Simulation summary

compound & space group & system & method & remark & result \\
\hline
demicheleite-(Br) (BiSBr) & - & +1.5% uniaxial strain along [010] & LDA & - & directional harmonic mean hole mass ⟨1/mh*⟩⁻¹ 0.617 mₑ; energy relative to the unstrained structure 0.854 meV per atom; uniaxial tensile stress (negative in compression) 0.695 GPa \\
Ba2AlTaO6 & P4/mmm & +2% biaxial strain in the (100) plane & PBEsol & doubtful & directional harmonic mean hole mass ⟨1/mh*⟩⁻¹ 1.384 mₑ \\
TeI2 & P42/mnm & - & TASK & - & directional harmonic mean hole mass ⟨1/mh*⟩⁻¹ 0.962 mₑ \\
Y₂GaInN₄ & Cm & - & LDA & doubtful & directional harmonic mean hole mass ⟨1/mh*⟩⁻¹ 0.546 mₑ \\
PbSi₉ & I-4 & +3.6% shear strain between [110] and [001] & PBE & - & directional harmonic mean hole mass ⟨1/mh*⟩⁻¹ 0.208 mₑ; energy relative to the unstrained structure 5.802 meV per atom; σ_shear 2.344 GPa \\
Cd₂ZnSeTe₂ & Imm2 & - & LDA & - & directional harmonic mean hole mass ⟨1/mh*⟩⁻¹ 0.128 mₑ; polycrystalline shear modulus in the Voigt-Reuss-Hill approximation 18.14 GPa; VRH-averaged elastic modulus E 48.80 GPa; ν_VRH 0.345; longitudinal acoustic velocity (polycrystalline average) 3.579 km/s \\
Ge3Si3N8 & Pm & - & GLLB-SC & - & directional harmonic mean hole mass ⟨1/mh*⟩⁻¹ 1.449 mₑ \\
AlGaO3 & R-3 & - & PBE & - & directional harmonic mean hole mass ⟨1/mh*⟩⁻¹ 1.628 mₑ \\